{"formula": "InGaV2O8", "sg": "P2", "xc": "SCAN+rVV10", "remark": "doubtful: it includes the strain energy of another functional's geometry", "E_mix (ref. InVO4 and GaVO4, both P2/c) [meV atom⁻¹]": 16.52}